Calculated properties

Formula & Space group & System & Functional & Remark & Result \\
\hline
a-HfO$_2$ with a surface OH coverage of 6.7 per nm² & - & reaction O-H* + HfCp2Me2 → O-Hf(C5H5)2Me* + CH4 (HfCp2Me2 = bis(cyclopentadienyl)dimethylhafnium) at a full inhibitor layer of (dimethylamino)trimethylsilane (bound by SiMe3(NMe2) + H* → SiC3H9* + C2H7N; 2.5 per nm²), less one molecule per cell,, 1.19 nm² cell, gas at 10 Pa & transition-state theory on ωB97M-V//r2SCAN+rVV10 & not checked against measurements; one patch of a glass that a learned potential made; with estimated vibrations & log10 of the net rate per site in s⁻¹ at 150 °C, ignoring competing reactions -5.5; log10 of the net rate per site in s⁻¹ at 250 °C, ignoring competing reactions -4.8; log10 of the net rate per site in s⁻¹ at 350 °C, ignoring competing reactions -4.4 \\
beta-Si$_3$N$_4$ & - & point defect $\mathrm{N_{Si}}$, net spin 1 μB at charge 0 and 0 μB at charge -1, in a metastable form at charge 0 & DFT-r2SCAN & - & mass-weighted lattice relaxation ΔQ between the 0 and -1 charge states 0.93 amu^½ Å; max. atomic displacement, 0/-1 0.09 Å \\
gaseous W(NH2)5 & - & - & PBE0-D3(BJ) & - & electric dipole moment 0.22 D; HOMO energy, E$_{HOMO}$ -5.32 eV; theoretical HOMO–LUMO gap 3.99 eV; zero-point correction 336.5 kJ mol⁻¹; standard entropy S° at 298 K 415 J/(mol K); calculated harmonic wavenumber of the strongest IR absorption band 578 cm-1 \\
aqueous cleavage of the Sn-O bond of Sn(OH)3-OGa(OH)2(H2O) (a cluster model of an oxide of In, Ga, Zn or Sn, such as IGZO or ITO) by H3PO4 & - & 3 further explicit waters, etchant at 1 mol/L, a second alternative to the lowest path found, a path on which the metal first binds the new group & LC-ωPBE-D3(BJ)/SMD//B3LYP-D4 & this method missed its lab check; the metal has fewer neighbors than in many solids, so may react far more easily than its film; the metal may hold too few waters; ωB97M-V's barriers on metals are below measured ones; forms with a further bridge, which can be much lower, were left out & ΔG‡ at 25 °C (maximum rise in G from the reactants or any prior minimum) 54.6 kJ mol⁻¹ \\
V_O near the a-SiO$_2$/a-InGaZnO$_4$ interface, model 2 & - & 6.4 Å into the amorphous InGaZnO4 from interface 2, total charge 0, reaction: the O vacancy + H2 → 2 H on its cations & DFT-r2SCAN & one path at one site in one model; not checked against measurements & apparent reaction barrier measured from the isolated neutral site and gaseous H$_2$ 1.64 eV; E$_{FS}$ relative to neutral site + H$_2$(g) 0.43 eV \\
Ag & Fm-3m & B migration by the interstitial mechanism, path: the lowest for long-range travel & DFT-r2SCAN & - & migration barrier 0.87 eV \\
α-cristobalite SiO2(101) with 4.9 single silanols per nm² & - & band of the antisymmetric Hf-Cl stretch of Cl bonded to Hf (the higher in wavenumber of 2 such; one mode per cell) at the reacting site after the step Hf-O-H* + HfCl4 → Hf-O-HfCl3* + HCl (earlier: HfCl4 binds at O-H and loses Cl as HCl, then H2O replaces the grafted group's Cl with OH, releasing HCl (three times)), 1.6 nm² cell & r2SCAN+rVV10 & the product may have lower forms; less sure, as it couples to atoms that were held & portion of the band attributable to the stated motion 78 % \\
amorphous InGaZnO$_4$ surface at a coverage of 6.9 OH per nm² & - & Zn atom (bonded to 2 O of the surface) of the adsorbed product of the step O-H* + O-ZnEt* → (O)2Zn* + C2H6 (earlier: ZnEt2 binds at O-H and loses Et as C2H6), coverage 0.86 per nm² & HSE06 ΔSCF on r2SCAN+rVV10 geometries & not checked against measurements; one small patch, and a learned potential made the glass; the surface is metastable, as it has a lower form; the product may have lower forms & core-level Zn 2p3/2 binding-energy shift (relative to Zn bonded to 2 C in gaseous ZnEt2) -0.57 eV \\
tetragonal (P42/nmc) ZrO2 with Ba on 3.12% of the cation sites and compensating vacancies on 1.56% of the O sites & - & clamped to the polar phase's (111) plane at -3% biaxial strain, in its own lowest orientation, one quasi-random Zr31BaO63 cell & r2SCAN+rVV10 & the tetragonal cell is distorted, and is tetragonal only on average & mean Born effective charge on Ba atoms 2.85 e; mean Born effective charge on Zr atoms 5.27 e; mean Born effective charge on O atoms -2.64 e \\
AlH(CH$_3$)F* → AlHF* + CH$_3$* on the Al-terminated γ-TiAl (110) surface & - & - & optB88-vdW//rev-vdW-DF2 & the same calculation in rev-vdW-DF2 missed its lab check & activation energy from the adsorbed reactant 0.81 eV; apparent activation barrier, referenced to the gas-phase reactant -1.00 eV \\
otherwise H-terminated 4H-SiC(0001) & - & reaction SiCl2(g) → SiCl2* (addition to dangling bonds; one Si atom bonds to the bare site) at a bare Si atom, a neighbouring Si bears H, 0.98 nm² cell & ωB97M-V//r2SCAN+rVV10 with a CCSD(T) cluster correction & not checked against measurements & energy of the product relative to the separated reactants -1.56 eV \\
gaseous Ir(O2CH)2 & - & name: bis(formato)iridium & ωB97X-D3(BJ) & - & net Hirshfeld charge on the Ir atom 0.29 e; Hirshfeld charge on each formato ligand -0.15 e; net Hirshfeld spin population at the Ir site 0.93; Hirshfeld spin population on each formato ligand 0.04 \\
non-crystalline In–Ga–Zn oxide with [In]:[Ga]:[Zn] = 2:1:2 & - & Ga atom (bonded to 5 O; 3.02 Å from the defect) at interstitial H (charge +1; as a hydroxyl; nearest metals In at 2.5 Å, Ga at 2.7 Å, In at 2.7 Å, In at 2.9 Å and Ga at 2.9 Å) & LAK on r2SCAN geometries & such values missed their lab check; a learned potential made the glass & C_Q(⁷¹Ga) -16.2 MHz \\
unimolecular gas-phase decomposition of Mo(CO)4(N2) to Mo(CO)4 + N2 & - & - & r2SCAN-D4//ωB97X-D3(BJ) & not checked against measurements & bond dissociation energy at 0 K 0.93 eV \\
interstitial hydrogen in amorphous indium gallium zinc oxide (In:Ga:Zn = 1:1:4) & - & 156-atom sample no. 5, Fermi level at the conduction band minimum, against ½H2 & DFT-HSE06 & a learned potential made the glass; not checked against measurements & ΔE$_f$ of the most stable configuration among the sites, q = +1 -0.98 eV; formation energy E$_f$ at the most favorable site for charge -1, with the -1 state restricted to the hydride 0.63 eV \\
ZB AlN containing 41.7% chromium (cation basis) & - & stress-free, one quasi-random Al28Cr20N48 cell & DFT-r2SCAN & not checked against measurements; an electronic state is unsure; a structure has almost no gap, so the k-mesh may be too coarse & relative energy with respect to the wurtzite phase -6.8 meV per formula unit \\